transition-state theory on RPBE//r²SCAN+rVV10 run on otherwise clean Si(001)-2×1, reaction SiH2Cl* → SiH2* + Cl* (decomposition of an adsorbed fragment; the group's Cl moves to a surface Si atom that is three or more bonds from its site, and its Si atom bonds to a surface Si atom that is two bonds from its site) at the two atoms of one dimer (Si-SiH2Cl and Si-Cl), 2.36 nm² cell (remark: r2SCAN+rVV10 missed its lab check on barriers; a state with two lone dangling bonds may have a lower, spin-polarized form) finished: log10 of the rate coefficient for crossing the barrier, in s⁻¹, at 400 °C = 5.6, log10 of the rate coefficient for crossing the barrier, in s⁻¹, at 600 °C = 7.1, log10 of the rate coefficient for crossing the barrier, in s⁻¹, at 800 °C = 8.0, log10 of the rate coefficient for crossing the barrier, in s⁻¹, at 1000 °C = 8.6